First-principles data

## Si-I, interstitial carbon atom neighboring an interstitial nitrogen atom, charge 0, spin 1/2, about Cs symmetry, nucleus: Si with 4 Si at 2.32 to 2.36 Å, 3.42 Å from the atom with the most spin, mean of 2 alike
r2SCAN on HSE06 geometries results
remark: the isotropic part lacks core polarization
²⁹Si isotropic hyperfine coupling constant: -34.2 MHz
²⁹Si dipolar hyperfine coupling T (A∥ = a$_{iso}$ + 2T): -4.89 MHz